{"formula": "cubic AuCa4", "sg": "Pm-3m", "xc": "r2SCAN", "Ca–Au nearest-neighbor distance [Å]": 2.90, "first-neighbor distance r(Ca–Ca) [Å]": 4.10}
{"formula": "AgZn3", "sg": "Pmmn", "xc": "r2SCAN", "first-neighbor distance r(Zn–Zn) [Å]": 2.69, "Ag–Zn nearest-neighbor distance [Å]": 2.73}
{"formula": "cubic Al4Ge9La17N33", "sg": "F-43m", "xc": "r2SCAN", "Ge–N nearest-neighbor distance [Å]": 1.80, "Al–N nearest-neighbor distance [Å]": 1.88, "La–N nearest-neighbor distance [Å]": 2.46}
{"formula": "orthorhombic AgMg3Sc", "sg": "Pnma", "xc": "r2SCAN", "Mg–Ag nearest-neighbor distance [Å]": 2.75, "Sc–Ag nearest-neighbor distance [Å]": 3.04}
{"formula": "V3Cr3As2", "sg": "R32", "xc": "r2SCAN", "V–Cr nearest-neighbor distance [Å]": 2.31, "Cr–As nearest-neighbor distance [Å]": 2.58}
{"formula": "NiPd3", "sg": "I4/mmm", "xc": "r2SCAN", "Ni–Pd nearest-neighbor distance [Å]": 2.71, "first-neighbor distance r(Pd–Pd) [Å]": 2.71}
{"formula": "PbTiS3", "sg": "Pnma", "xc": "r2SCAN", "Ti–S nearest-neighbor distance [Å]": 2.39, "Pb–S nearest-neighbor distance [Å]": 2.73}
{"formula": "orthorhombic Al2Ga9Mg3", "sg": "Immm", "xc": "r2SCAN", "first-neighbor distance r(Ga–Ga) [Å]": 2.57, "Ga–Al nearest-neighbor distance [Å]": 2.70, "Mg–Ga nearest-neighbor distance [Å]": 2.96}
{"formula": "triclinic Ca2N2Se", "sg": "P-1", "xc": "r2SCAN", "first-neighbor distance r(N–N) [Å]": 1.25, "Ca–N nearest-neighbor distance [Å]": 2.33, "Ca–Se nearest-neighbor distance [Å]": 2.89}
{"formula": "BaLaFeO4", "sg": "I4mm", "xc": "r²SCAN+U", "Fe–O nearest-neighbor distance [Å]": 1.98, "La–O nearest-neighbor distance [Å]": 2.38, "Ba–O nearest-neighbor distance [Å]": 2.54}
{"formula": "rhombohedral Au3FrK2Sb2", "sg": "R-3m", "xc": "r²SCAN+rVV10", "Au–Sb nearest-neighbor distance [Å]": 2.67, "first-neighbor distance r(K–K) [Å]": 3.46, "Fr–Sb nearest-neighbor distance [Å]": 4.03}
{"formula": "orthorhombic IrNbTa2", "sg": "Ama2", "xc": "r2SCAN", "Ta–Nb nearest-neighbor distance [Å]": 2.56, "first-neighbor distance r(Ta–Ta) [Å]": 2.58, "Ta–Ir nearest-neighbor distance [Å]": 2.86}
{"formula": "tetragonal RhTaTiW", "sg": "P4mm", "xc": "r2SCAN", "Ti–W nearest-neighbor distance [Å]": 2.72, "Ta–W nearest-neighbor distance [Å]": 2.74, "Ti–Rh nearest-neighbor distance [Å]": 2.74}
{"formula": "tetragonal BaSnY", "sg": "P4/nmm", "xc": "r2SCAN", "Y–Sn nearest-neighbor distance [Å]": 3.22, "Ba–Sn nearest-neighbor distance [Å]": 3.74}
{"formula": "orthorhombic CaCr2O8Y", "sg": "F222", "xc": "r²SCAN+U", "Cr–O nearest-neighbor distance [Å]": 1.64, "Y–O nearest-neighbor distance [Å]": 2.30, "Ca–O nearest-neighbor distance [Å]": 2.36}
{"formula": "tetragonal Au5BaCaSi2", "sg": "P4/mmm", "xc": "r2SCAN", "Au–Si nearest-neighbor distance [Å]": 2.41, "Ca–Au nearest-neighbor distance [Å]": 3.04, "Ba–Au nearest-neighbor distance [Å]": 3.36}
{"formula": "orthorhombic Ag4Al3Y2", "sg": "Fmmm", "xc": "r2SCAN", "first-neighbor distance r(Al–Al) [Å]": 2.66, "first-neighbor distance r(Ag–Ag) [Å]": 2.76, "Y–Ag nearest-neighbor distance [Å]": 3.11}
{"formula": "cubic Cu4GaMg", "sg": "F-43m", "xc": "r2SCAN", "first-neighbor distance r(Cu–Cu) [Å]": 2.42, "Cu–Ga nearest-neighbor distance [Å]": 2.84, "Mg–Cu nearest-neighbor distance [Å]": 2.84}
{"formula": "orthorhombic Au2La5N2", "sg": "Ima2", "xc": "r²SCAN+rVV10", "La–N nearest-neighbor distance [Å]": 2.33, "La–Au nearest-neighbor distance [Å]": 3.05}
{"formula": "orthorhombic Au2CrPd3", "sg": "Cmmm", "xc": "r2SCAN", "Pd–Au nearest-neighbor distance [Å]": 2.77, "Cr–Pd nearest-neighbor distance [Å]": 2.78}
{"formula": "rhombohedral S12TeY6", "sg": "R-3", "xc": "r2SCAN", "Te–S nearest-neighbor distance [Å]": 2.55, "Y–S nearest-neighbor distance [Å]": 2.67}
{"formula": "orthorhombic Fe11InO16", "sg": "Cmcm", "xc": "r²SCAN+U", "Fe–O nearest-neighbor distance [Å]": 1.87, "In–O nearest-neighbor distance [Å]": 2.04}
{"formula": "monoclinic I8Mn2Te", "sg": "C2/m", "xc": "r²SCAN+U+rVV10", "Mn–I nearest-neighbor distance [Å]": 2.63, "Te–I nearest-neighbor distance [Å]": 2.98}
{"formula": "monoclinic F7HgRb4", "sg": "C2/m", "xc": "r2SCAN", "Hg–F nearest-neighbor distance [Å]": 2.07, "Rb–F nearest-neighbor distance [Å]": 2.70}
{"formula": "monoclinic SbScTe4Tl2", "sg": "P2/m", "xc": "r²SCAN+rVV10", "Sc–Te nearest-neighbor distance [Å]": 2.95, "Sb–Te nearest-neighbor distance [Å]": 3.05, "Tl–Te nearest-neighbor distance [Å]": 3.36}
{"formula": "trigonal Mg5Sb4Sr", "sg": "P-3m1", "xc": "r²SCAN+rVV10", "Mg–Sb nearest-neighbor distance [Å]": 2.83, "Sr–Sb nearest-neighbor distance [Å]": 3.36}
{"formula": "Nb3I7Br", "sg": "Cm", "xc": "r²SCAN+rVV10", "Nb–Br nearest-neighbor distance [Å]": 2.59, "Nb–I nearest-neighbor distance [Å]": 2.75}
{"formula": "monoclinic PPd6Sr2", "sg": "C2/m", "xc": "r2SCAN", "Pd–P nearest-neighbor distance [Å]": 2.37, "Sr–Pd nearest-neighbor distance [Å]": 2.97}
{"formula": "tetragonal CoGa3Sc4", "sg": "P4/mmm", "xc": "r2SCAN", "Sc–Co nearest-neighbor distance [Å]": 2.74, "Sc–Ga nearest-neighbor distance [Å]": 2.88}
{"formula": "orthorhombic BaTe5", "sg": "Cmmm", "xc": "r²SCAN+rVV10", "first-neighbor distance r(Te–Te) [Å]": 3.03, "Ba–Te nearest-neighbor distance [Å]": 3.57}
{"formula": "tetragonal AlRh3Sc4", "sg": "P4/mmm", "xc": "r2SCAN", "Sc–Rh nearest-neighbor distance [Å]": 2.79, "Sc–Al nearest-neighbor distance [Å]": 2.86}
{"formula": "tetragonal Pt2Ta5V", "sg": "P-4m2", "xc": "r2SCAN", "Ta–V nearest-neighbor distance [Å]": 2.54, "first-neighbor distance r(Ta–Ta) [Å]": 2.57, "Ta–Pt nearest-neighbor distance [Å]": 2.83}